| formula | symmetry | case | method | remark | me* [m_0] |
|---|---|---|---|---|---|
| HP1-silicon disulfide | P2_1/c, monoclinic | +3.6% shear, axes [010] and [100] | r2SCAN+rVV10 | - | 0.65 |
| CuAlO2 | Pna21 | - | PBEsol | - | 0.61 |
| orthorhombic MgZn5O6 | C222, orthorhombic | +1.6% equibiaxial strain in (010) | PBEsol | - | 0.17 |
| rhombohedral antimony trisulfide (Sb2S3) | R-3c, rhombohedral | at 1 GPa | LDA | - | 0.27 |
| rhombohedral NiCo2TiO6 | R3, rhombohedral | - | HSE06 | doubtful | 1.73 |
| SrCrO4 | Pnma | - | LAK | - | 4.79 |
| hexagonal W2MoSe6 | P-6m2, hexagonal | +1.5% equibiaxial strain in (0001) | HSE06+D3 | - | 0.61 |
| orthorhombic SrCaGeO4 | Cmcm, orthorhombic | - | EV93 | - | 0.45 |